Simulation summary

gaseous PbBr3
functional: PBE0-D3(BJ)
Pb-L bond length (L bound through Br): 2.597 angstrom
IAO net atomic charge on the central lead atom: 0.78 e
Bader partial charge on the Pb centre: 1.19 e